Simulation summary

HSE06 on r2SCAN geometries gives a Zn atom (bonded to 4 O; 2.61 Å from the defect) at an O vacancy (charge 0; the missing O was bonded to 1 In, 1 Ga and 1 Zn; nearest metals Zn at 1.6 Å, Ga at 1.8 Å, In at 2.5 Å, Zn at 2.6 Å and In at 3.1 Å) in amorphous InGaZnO4 of low density (5.24 g/cm³) (remark: such values missed their lab check; a learned potential made the glass) a ⁶⁷Zn NQCC (C_Q) of 9.2 MHz.